Computed values

At the DFT-r2SCAN level, Co8Ni (I4/mmm) shows a magnetic moment of 1.73 μB per atom. According to DFT-r2SCAN, CaAlSiO4F (C2/c) has an electronic permittivity by r2SCAN of 2.78. At the derived from HSE06, and from the study of doping limits (r2SCAN, against HSE06's band edges) level, Ga2GeTe (I-42d) shows a span between the two doping limits of 0.90 eV. At the the study of a defect (r2SCAN, against HSE06's band edges) level, Mg in an interstitial position (Mg_i) in HgCdSeS (R3m) shows a defect's formation energy in mid-gap, under the growth that favours it of 0.51 eV and an interstitial's formation energy in mid-gap, from its element of -2.23 eV. At the DFT-HSE06 level, scheelite-type praseodymium arsenate (remark: without spin-orbit coupling) shows a least vertical distance from the electrons' band to the next, near its edge, in HSE06, up to 5 eV of 0.91 eV. At the r2SCAN+U level, Mn16SbO31 (Cm) shows a volume of 9.9 Å³ per atom. According to the study of a defect (r2SCAN, against HSE06's band edges), N in an interstitial position (N_i) in Ag3Cu3P2S8 (P1) has a defect's formation energy in mid-gap, under the growth that favours it of 2.78 eV and an interstitial's formation energy in mid-gap, from its element of 1.75 eV. At the r2SCAN+rVV10 level, the Gd2Os(001) surface (I4/mmm) shows a surface energy of 0.80 J/m².